| crystal | system | functional | remark | Gibbs energy barrier at 25 °C (largest rise from the reactants or any minimum reached first) [kJ/mol] |
|---|---|---|---|---|
| the aqueous cleavage of the In-O bond of [In(OH)3-OSi(OH)3]⁻ (a cluster model of a silicate of In) by H2O2 (keeping its O-O bond) | 3 further explicit waters, etchant at 1 mol/L, an alternative to the lowest path found, a path on which the metal first binds the new group | r²SCAN-D4/SMD//B3LYP-D4 | this method missed its lab check; the metal has fewer neighbors than in many solids, so may react far more easily than its film; the metal may hold too few waters; ωB97M-V's barriers on metals are below measured ones; forms with a further bridge, which can be much lower, were left out | 27.1 |